Computed values

Mo(N(CH3)2)4 adsorbed on Si-terminated hexagonal MoSi2(10-11) by RPBE//rev-vdW-DF2 (remark: the same calculation in rev-vdW-DF2 missed its lab check) → adsorption energy (negative if bound) 0.35 eV, formation energy (against Mo(s), CH4(g), NH3(g) and H2(g)) 11.29 eV
amorphous In-Ga-Zn oxide (In:Ga:Zn = 1:3:6), O atom (neighbours Ga at 1.86 Å (which has 3 O), Zn at 2.01 Å (5 O), Zn at 2.05 Å (4 O), Zn at 2.20 Å (4 O); 1.71 Å from the defect) at an O vacancy holding one H (charge 0; as H on metal; the missing O was bonded to 1 Ga and 3 Zn; nearest metals Zn at 1.5 Å, Ga at 2.1 Å, Zn at 2.6 Å, Zn at 3.1 Å and Ga at 3.2 Å) by HSE06 on r²SCAN geometries (remark: a learned potential made the glass; this form is never the stable one in HSE06) → net s spin on the atom (in its PAW sphere) 0.004 electrons, net p spin on the atom (in its PAW sphere) 0.083 electrons